Calculations on Y3Sb2Te [P-3m1] with TPSS (remark: doubtful: it includes the strain energy of another functional's geometry) yield an E_form of -1.34 eV atom⁻¹.

Calculations on Hf2CoPd3Ge3 [Amm2] with r2SCAN (remark: doubtful: it includes the strain energy of another functional's geometry) yield an E_form of -0.52 eV atom⁻¹.

With r2SCAN, we obtain for Y3PdZn2 [P4/mmm] an E_form of -0.59 eV atom⁻¹.

With HSE06, we obtain for ordered In0.5Al0.5N [P-3m1] (remark: doubtful: it includes the strain energy of another functional's geometry) an E_form of -0.43 eV atom⁻¹.

With PET-OMat-S (machine-learned potential), we obtain for NbTa2VC3 [R3m] an E_form of -0.56 eV atom⁻¹.

With r²SCAN+rVV10, we obtain for C28H24N2O4Te4 [P-1] an E_form of -0.08 eV atom⁻¹.

With RPA@r²SCAN, we obtain for TiNb9 [P4/mmm] an E_form of 0.01 eV atom⁻¹.

Calculations on ordered Zr0.5Ti2.5C2 [P3m1] with PET-OMAD-S (machine-learned potential) yield an E_form of -0.74 eV atom⁻¹.

Calculations on CaB2GeO6 [R-3] with MACE-MPA-0 (machine-learned potential) yield an E_form of -2.55 eV atom⁻¹.

With PBEsol, we obtain for Sr2Ag2SeTeF2 [Cm] an E_form of -2.00 eV atom⁻¹.

With LDA, we obtain for KLaZr2O6 [P4/mmm] (remark: doubtful: it includes the strain energy of another functional's geometry) an E_form of -3.56 eV atom⁻¹.

Calculations on Hf5Cd3 [P4/mmm] with PBEsol yield an E_form of -0.09 eV atom⁻¹.

Calculations on Ni5In [Cmmm] (spins ferromagnetic) with r2SCAN (remark: doubtful) yield an E_form of -0.01 eV atom⁻¹.

With PBEsol, we obtain for K2ZrTaO6 [Fm-3m] an E_form of -2.65 eV atom⁻¹.

Calculations on VGaS2 [R-3m] with r2SCAN yield an E_form of -0.72 eV atom⁻¹.

Calculations on infinite-layer SrCuO2 [P4/mmm] with TPSS (remark: doubtful: it includes the strain energy of another functional's geometry) yield an E_form of -1.75 eV atom⁻¹.

With r2SCAN, we obtain for Sr2LaTaO6 [R-3] an E_form of -3.40 eV atom⁻¹.

Calculations on Ga2AlP3 [Cm] (Cm order with 50% unlike pairs) with PET-OMat-S (machine-learned potential) yield an E_form of -0.48 eV atom⁻¹.

Calculations on Rh7Zn [Fm-3m] with r²SCAN+SOC yield an E_form of -0.09 eV atom⁻¹.

With PBEsol, we obtain for NbNi8 [I4/mmm] an E_form of -0.15 eV atom⁻¹.

With GAM, we obtain for PtCo2Ge2 [P4/mbm] an E_form of -0.27 eV atom⁻¹.

Calculations on RhC4N2H4Br2 [Cmmm] with HSE06 (remark: doubtful: it includes the strain energy of another functional's geometry) yield an E_form of -0.18 eV atom⁻¹.

Calculations on UPt2Ge2 [P4/nmm] with LDA (remark: doubtful: it includes the strain energy of another functional's geometry) yield an E_form of -0.45 eV atom⁻¹.

With PET-OMat-S (machine-learned potential), we obtain for Mg2ZrCrN4 [P2/m] an E_form of -0.98 eV atom⁻¹.